A neutral Sn-site vacancy in SnCa₆O₈ (space group Fm-3m, #225) (in the tin-rich limit) was studied in r2SCAN, where its energy of formation equals 10.8 eV.
A neutral C-site vacancy in MoTiC₂ (space group R3m, #160) (Wyckoff 3a, (x, y, z) = (0, 0, 0.42), C-rich chemical potentials) was studied in r2SCAN, where its energy of formation equals 1.9 eV.
A neutral Mn-site vacancy in MnCoMg₁₄O₁₆ (space group P4/mmm, #123) (in the manganese-rich limit) was studied in r²SCAN+U, where its energy of formation equals 2.2 eV.
Within r2SCAN, a neutral O-site vacancy in Ag₃AsO₄ (space group P-43n, #218) (in the oxygen-rich limit) is found to have an energy of formation of 1.8 eV.